Simulation summary

Q: What does WC give for Mg₄ZnAl in I422?
A: The density of states N(E) averaged over approximately EF ± 0.2 eV is 0.400 states/eV per atom.